Computed values

Compound & Space group & Functional & net spin moment [μB/atom] \\
\hline
orthorhombic SrRhSn$_2$ & Cmcm, no. 63 & r2SCAN & 0.00 \\
Ca2Ni2CN & P4/mmm & r2SCAN+rVV10 & 0.00 \\
tetragonal LuOBr & P4/nmm, no. 129 & r2SCAN & 0.00 \\
hexagonal HfZr & P$\bar{6}$m2, no. 187 & r2SCAN & 0.00 \\
monoclinic LiZnB$_3$C$_3$ & C2/m, no. 12 & r2SCAN & 0.00 \\
monoclinic Bi$_3$SIBr$_2$ & C2/m, no. 12 & r2SCAN+rVV10 & 0.00 \\
LiReIr₄Zn₂ & P-6m2, hexagonal & PBE & 0.00 \\
cubic RbSb(BF$_4$)F$_3$ & P2$_1$3, no. 198 & r2SCAN & 0.00 \\
tetragonal MgSnN$_2$ & I$\bar{4}$2d, no. 122 & HSE06 & 0.00 \\
orthorhombic Ra$_2$AuTl & Amm2, no. 38 & r2SCAN & 0.00 \\
monoclinic CoP$_2$ & P2$_1$/c, no. 14 & PBEsol & 0.00 \\
tetragonal BaCd$_2$Ge$_2$ & I4/mmm, no. 139 & r2SCAN & 0.00 \\
triclinic AlSi$_7$O$_5$N$_7$ & P1, no. 1 & r2SCAN & 0.00 \\
tetragonal YBi$_2$O$_4$Br & P4/mmm, no. 123 & r2SCAN & 0.00 \\
LuSeBr & Pmmn & HSE06+D3 & 0.00 \\
rhombohedral KOCN & R3m, no. 160 & LDA & 0.00 \\